Calculated properties

Within r2SCAN meta-GGA, a Zn atom (neighbours O at 1.94, 1.99, 2.04 and 2.35 Å; nearest metal Ga at 2.96 Å; 6.34 Å from the defect) at an O vacancy holding one H (charge 0; as H on metal; the missing O was bonded to 1 In, 2 Ga and 1 Zn; nearest metals Ga at 1.8 Å, In at 2.5 Å, Ga at 2.6 Å, Zn at 2.6 Å and Zn at 3.3 Å) in low-density amorphous structure of InGaZnO4 at 5.53 grams per cubic centimetre (remark: not checked against measurements; a learned potential made the glass; it may ionize in a larger cell; the isotropic part lacks core polarization; this form is never the stable one in HSE06) is found to have a ⁶⁷Zn isotropic hf coupling of 18.6 MHz, a ⁶⁷Zn hyperfine tensor eigenvalue closest to zero of 18.4 MHz, a ⁶⁷Zn hyperfine principal value (intermediate in magnitude) of 18.5 MHz and a ⁶⁷Zn hyperfine coupling Azz (largest-magnitude principal value) of 19.1 MHz.